Computed values

rev-vdW-DF2//r2SCAN+rVV10 run on TiF₄ adsorbate on a substrate-free MoS₂ monolayer, 0.72 intact molecules per nm² (remark: not checked against measurements) finished: electronic adsorption energy ΔE_ads, exothermic negative = -0.25 eV
RPBE-D3//r2SCAN+rVV10 run on atomic Cl adsorbed on α-cristobalite SiO2(101) with 4.9 Si-H per nm², adsorbate density 0.61 nm^-2 (remark: not checked against measurements; at best metastable, as a reacted form is lower in r2SCAN+rVV10) finished: electronic adsorption energy ΔE_ads, exothermic negative = -0.61 eV, binding energy relative to ½ Cl₂ (negative = more stable than ½ Cl₂) = 0.69 eV
r2SCAN+rVV10//rev-vdW-DF2 run on Ru(PhEt)(chd) adsorbed on Ru(0001) precovered with 1.3 PhEt per nm², 1.59 nm² cell, PhEt: ethylbenzene, chd: 1,3-cyclohexadiene (remark: the same calculation in rev-vdW-DF2 missed its lab check on clean surfaces) finished: adsorbate binding energy (negative = attractive) = -1.61 eV, weakening of adsorption relative to the clean surface (positive if weaker) = 0.78 eV
rev-vdW-DF2//r2SCAN+rVV10 run on SiCl₄ adsorbed on GaAs(100)-(2×2), ending in As dimers with one H each, 0.78 intact molecules per nm² (remark: not checked against measurements) finished: electronic adsorption energy ΔE_ads, exothermic negative = -0.35 eV
rev-vdW-DF2 run on SiH₃Br adspecies on the Si termination of Mo₃Si(110) (remark: this method missed its lab check; some starts fell apart, so it may be short-lived) finished: adsorbate binding energy (negative = attractive) = -1.63 eV, formation energy taking SiH₄(g), HBr(g) and H₂(g) as reference states = -2.37 eV
RPBE-D3//r2SCAN+rVV10 run on Ta(NMe2)5 adsorbed on fluorinated monoclinic HfO2(-111), with 18.3 F per nm², 0.76 intact molecules per nm² (remark: not checked against measurements; the surface is metastable, as it has a lower form; a bond of the surface opens) finished: electronic adsorption energy ΔE_ads, exothermic negative = -2.23 eV
optB88-vdW//rev-vdW-DF2 run on AlClF₂ adspecies on the Al termination of Al₃Ta(110) (remark: the same calculation in rev-vdW-DF2 missed its lab check) finished: adsorbate binding energy (negative = attractive) = -2.45 eV, formation energy relative to Al(s), HCl(g), HF(g) and H₂(g) = -6.26 eV
optB88-vdW//rev-vdW-DF2 run on CO₂ on Rh(111) (remark: the same calculation in rev-vdW-DF2 missed its lab check) finished: adsorbate binding energy (negative = attractive) = -0.23 eV, formation energy taking H₂O(g), CH₄(g) and H₂(g) as reference states = 1.64 eV
vdW-DF2 run on HI on the bare copper (111) surface, 1.14 intact molecules per nm² (remark: the same calculation in r2SCAN+rVV10 missed its lab check; at best metastable, as a reacted form is lower in r2SCAN+rVV10) finished: electronic adsorption energy ΔE_ads, exothermic negative = -0.21 eV
RPBE-D3//r2SCAN+rVV10 run on adsorbed AsH₃ on a bare α-Al₂O₃ (0001) surface, 0.73 intact molecules per nm² (remark: not checked against measurements) finished: electronic adsorption energy ΔE_ads, exothermic negative = -0.72 eV
r2SCAN+rVV10 run on CoCp2 adsorbed on bare Ir(111), 0.98 intact molecules per nm² (remark: this method missed its lab check; partly dissociated, with a bond stretched by over 18%) finished: electronic adsorption energy ΔE_ads, exothermic negative = -2.29 eV
RPBE//rev-vdW-DF2 run on MoO₂* on O-precovered Mo(110), 10.7 O nm⁻², supercell area of 1.12 nm² (remark: the same calculation in rev-vdW-DF2 missed its lab check on clean surfaces; the layer rearranges into a higher form than its reference, and a lower one may exist; the layer has a lower arrangement that the search missed) finished: adsorbate binding energy (negative = attractive) = -2.90 eV
ωB97M-V//r2SCAN+rVV10 run on HfCp(NMe2)3 adsorbed on fluorinated β-Ga2O3(010), with 2.9 terminal F and 8.7 bridging F per nm², 0.73 intact molecules per nm² (remark: not checked against measurements; the surface is metastable, as it has a lower form) finished: electronic adsorption energy ΔE_ads, exothermic negative = -3.51 eV
ωB97M-V//r2SCAN+rVV10 run on O2 adsorbed on a free monolayer of WS2, coverage 0.72 per nm², intact (remark: not checked against measurements) finished: electronic adsorption energy ΔE_ads, exothermic negative = -0.11 eV
r2SCAN+rVV10//rev-vdW-DF2 run on SiCl2 adsorbed on Si-terminated tetragonal WSi2(112) (remark: the same calculation in rev-vdW-DF2 missed its lab check) finished: adsorbate binding energy (negative = attractive) = -2.61 eV, formation energy taking HCl(g), SiH₄(g) and H₂(g) as reference states = -2.53 eV
RPBE//rev-vdW-DF2 run on TiF₃* on γ-TiAl(110) with Al termination (remark: the same calculation in rev-vdW-DF2 missed its lab check; may include the slab's own magnetism) finished: adsorbate binding energy (negative = attractive) = -1.83 eV, formation energy referenced to solid Ti and gas-phase HF and H₂ = -5.20 eV
vdW-DF2 run on CO₂ on the bare nickel (111) surface, 1.20 intact molecules per nm² (remark: the same calculation in r2SCAN+rVV10 missed its lab check) finished: electronic adsorption energy ΔE_ads, exothermic negative = 0.51 eV
HSE06-D3//r2SCAN+rVV10 run on GeH₄ on clean Si₀.₅Ge₀.₅(100)-p(2×2) with buckled dimers, 0.82 intact molecules per nm² (remark: the same calculation in r2SCAN+rVV10 missed its lab check; one random arrangement of the alloy) finished: electronic adsorption energy ΔE_ads, exothermic negative = -0.60 eV
rev-vdW-DF2//r2SCAN+rVV10 run on TiCl4 adsorbed on bare In0.5Ga0.5As(110), coverage 0.69 per nm², intact (remark: the same calculation in r2SCAN+rVV10 missed its lab check; the alloy is an ordered stand-in) finished: electronic adsorption energy ΔE_ads, exothermic negative = -0.81 eV
r2SCAN+rVV10 run on ZnEt2 adsorbed on Ge(100)-(2×1), with one Cl on each dimer atom, coverage 0.78 per nm², intact (remark: not checked against measurements; at best metastable, as a reacted form is lower in r2SCAN+rVV10) finished: electronic adsorption energy ΔE_ads, exothermic negative = -0.44 eV
ωB97M-V//r2SCAN+rVV10 run on pyrrole adsorbed on β-Si3N4(0001) with 6.0 F and 6.0 NH per nm², 0.67 intact molecules per nm² (remark: not checked against measurements) finished: electronic adsorption energy ΔE_ads, exothermic negative = -0.48 eV
rev-vdW-DF2//r2SCAN+rVV10 run on adsorption system of MoCl₅ on hydroxylated ZrO₂(-111) (monoclinic phase), 4.5 bridging OH nm^-2, 0.75 intact molecules per nm² (remark: not checked against measurements; a bond of the surface opens) finished: electronic adsorption energy ΔE_ads, exothermic negative = -2.78 eV
RPBE-D3//r2SCAN+rVV10 run on (3-dimethylaminopropyl)dimethylindium adsorbed on bare bixbyite In2O3(111), 0.56 intact molecules per nm² (remark: not checked against measurements; partly dissociated, with a bond stretched by over 18%; electrons probably enter the slab's conduction band, so it's sensitive to the cell and method; a lower structure may have been missed) finished: electronic adsorption energy ΔE_ads, exothermic negative = -2.46 eV
RPBE//rev-vdW-DF2 run on SiF3I adsorbed on Si-terminated TaSi2(10-12) (remark: the same calculation in rev-vdW-DF2 missed its lab check) finished: adsorbate binding energy (negative = attractive) = 0.15 eV, formation energy (gas-phase reference states: HF, SiH₄, HI, H₂) = -3.83 eV